Calculated properties

CaFeC(101) surface [P4/nmm], 12.6 Å thick film by DFT-r2SCAN → surface formation energy 1.41 J m-2
CsRbAg6Te4 [C2/m] by DFT-r2SCAN → ΔE_f -0.43 eV/atom
Sr2Pt3PdAl4 [P-4m2], neutral Pt-on-Al antisite (site 2 of 3), 30-atom cell by DFT-r2SCAN → mean outward displacement of first-shell atoms from the defect site 0.129 Å, maximum change in position of a host atom 0.132 Å
U3Si [I4/mcm], (101) surface, 4.8 Å film by PBEsol+SOC (remark: doubtful: it includes the strain energy of another functional's geometry) → surface formation energy 1.95 J m-2
Mg2MnGaN4 [Pmn21] by DFT-r2SCAN → electron band mass 0.97 m0
AgS2(001) surface [Pa-3], 12.2 Å thick film by HISS+SOC → near-Fermi-level density of states (DOS, window half-width ≈ 0.2 eV) 0.402 states/eV per atom
NbRhCoGa [F-43m], (110) surface, 6.4 Å film by DFT-r2SCAN → magnetic moment 0.22 μB per atom
WMoS2Te2, Se substituting for S (next to 1 Mo and 2 W) in a sheet, 1 in 12 by DFT-HSE06 → calculated widest band gap in the vicinity of the Fermi level 1.594 eV, calculated energy gap between occupied and unoccupied states 1.594 eV
Zn6S5Se [C2] by DFT-HSE06 → unit-cell edge length a 12.23 Å, lattice parameter b 5.470 Å, lattice parameter c 7.737 Å, volumetric mass density 4.271 g/cm³, nearest-neighbor distance averaged over all atoms 2.357 Å, β (conventional cell) 108.4 deg
YScRhPt [P4mm], neutral Y-on-Sc antisite, 32-atom cell, from the pure elements by BEEF-vdW (remark: doubtful: it includes the strain energy of another functional's geometry) → E_form 0.33 eV
Ti2Mo5CrN8 [P3m1] by revTPSS → near-Fermi-level density of states (DOS, window half-width ≈ 0.4 eV) 0.518 states/eV per atom, spin polarization near the Fermi level 7.05 %, largest local magnetic moment (spin contribution) 0.545 μB
Co2Ni3Ru [P4/mmm] by SevenNet-0 (machine-learned potential) → cell volume per atom 11.5 Å^3/atom
Sr3Fe3Si2NbO14 [P321], Ga substitutional on Si (Ga_Si), 1 out of 6 by DFT-PBEsol (remark: not the ground state) → total spin moment m_s of the cell 44 μB, largest local magnetic moment (spin contribution) 3.676 μB
MgBeZn2Te4(11-20) surface [P3m1], 10.6 Å thick film by DFT-r2SCAN → electron affinity (EA) 3.00 eV
K3CaHP2O8 [C2/m], neutral He interstitial, 30-atom cell by DFT-HSE06 → calculated widest band gap in the vicinity of the Fermi level 6.975 eV, calculated energy gap between occupied and unoccupied states 6.975 eV
Y2GeAs(001) surface [Cmcm], 7.9 Å thick film by DFT (LDA) → near-Fermi-level density of states (DOS, window half-width ≈ 0.2 eV) 0.533 states/eV per atom